Calculated properties

When a neutral H interstitial in Sc4Pt3Ag [R-3m] (32-atom cell, from the pure elements) is calculated with r2SCAN+SOC (remark: doubtful: it includes the strain energy of another functional's geometry), the formation energy E_f is -0.03 eV.